Crystal  Case  Theory  Remark  I_IR per cell (E ⊥ surface) [km/mol]
(2×1) reconstruction of clean Si(001)  band of the rock of SiH2 bonded to two Si (mixed with the wag of H bonded to two Si; motion of the slab's own bonds; one mode per cell) at the reacting site after the step Si2H6(g) → Si2H5* + H* (at the two atoms of one dimer (bare Si and bare Si)), cell covering 2.4 square nanometres  PBEsol  not checked against measurements; the product may have lower forms  1.5
α-cristobalite SiO₂(101) surface with 4.9 single silanol groups per nm²  band of the C-C stretch of CH3 bonded to C (mixed with the rock of CH3 bonded to C; the higher in wavenumber of 2 such; one mode per cell) at the reacting site before the step O-Hf(NEtMe)(OH)2* + H2O → O-Hf(OH)3* + HNEtMe (earlier: Hf(NEtMe)4 binds at O-H and loses NEtMe as HNEtMe, then H2O replaces the grafted group's NEtMe with OH, releasing HNEtMe (twice)), cell covering 1.6 square nanometres  rev-vdW-DF2  not checked against measurements  0.0